{"formula": "hydroxyl-terminated hexagonal La2O3(0001) with a surface OH density of 10.0 nm⁻²", "case": "surface O atom (bonded to 2 H and 2 La; donating an H bond to O; 0.1 Å above the adsorbate-free surface's top heavy atom) beside reacted SiMe3Cl (split into C3H9Si (on O) and Cl (on La)), adsorption density 0.83 nm⁻²", "xc": "HSE06 ΔSCF on r²SCAN+rVV10 geometries", "remark": "its lab check passed, but had no case like this; one of several forms of this termination; the surface is metastable, as it has a lower form; the substrate's O line converged slowly; other products may be lower; a little less sure, as it converged slowly", "O 1s core-level shift with respect to the substrate line [eV]": 4.82}